Crystal; Case; Functional; Remark; Result
a-SiO2 with an OH site density of 4.1 sites/nm²; "reaction O-H* + Ru(EtCp)2 → O-Ru(EtCp)* + EtCpH (Ru(EtCp)2 = bis(ethylcyclopentadienyl)ruthenium) at a full inhibitor layer of tris(dimethylamino)(methyl)silane (bound by SiMe(NMe2)3 + H* → SiC5H15N2* + C2H7N; 1.4 per nm²), 1.45 nm² cell, gas at 10 Pa"; transition-state theory on rev-vdW-DF2//r2SCAN+rVV10; "not checked against measurements; one patch of a glass that a learned potential made; the product can fall back, so it assumes a further step that takes 1 s; the slab has a lower form; with estimated vibrations"; "base-10 logarithm of the per-site net rate in s⁻¹ at 150 °C, assuming no competing reactions -25.2; base-10 logarithm of the per-site net rate in s⁻¹ at 250 °C, assuming no competing reactions -20.6; base-10 logarithm of the per-site net rate in s⁻¹ at 350 °C, assuming no competing reactions -17.7"
β-Si3N4(0001) surface terminated with 6.0 OH nm⁻² and 6.0 NH nm⁻²; reaction MoO2Br2 → MoO2Br2(HO)* (in which the surface's Si-O bond parts, with what it took from the surface in brackets), 1.50 nm² cell, gas at 10 Pa; transition-state theory on optB88-vdW//r2SCAN+rVV10; "r2SCAN+rVV10 missed its lab check on sticking probabilities; the product can fall back, so it assumes a further step that takes 1 s; the slab has a lower form; with estimated vibrations"; "base-10 logarithm of the per-site net rate in s⁻¹ at 150 °C, assuming no competing reactions -8.8; base-10 logarithm of the per-site net rate in s⁻¹ at 250 °C, assuming no competing reactions -7.8; base-10 logarithm of the per-site net rate in s⁻¹ at 350 °C, assuming no competing reactions -8.6; base-10 logarithm of the per-site net rate in s⁻¹ at 450 °C, assuming no competing reactions -9.3"
clean (0001) facet of Ru; "reaction Hf(NMe2)4 → C8H23HfN4* + H* (by C-H scission; Hf(NMe2)4 = tetrakis(dimethylamido)hafnium) at a full inhibitor layer of iodoethane (bound by EtI → C2H4* + I* + ½ H2; 2.5 per nm²), less one molecule per cell,, 1.57 nm² cell, gas at 10 Pa"; transition-state theory on rev-vdW-DF2//r2SCAN+rVV10; "not checked against measurements; assumes that the H is carried off; no path to this product was searched; the inhibitors move aside, over an unknown barrier; with estimated vibrations"; "base-10 logarithm of the per-site net rate in s⁻¹ at 150 °C, assuming no competing reactions -0.1; base-10 logarithm of the per-site net rate in s⁻¹ at 250 °C, assuming no competing reactions -1.3; base-10 logarithm of the per-site net rate in s⁻¹ at 350 °C, assuming no competing reactions -2.2"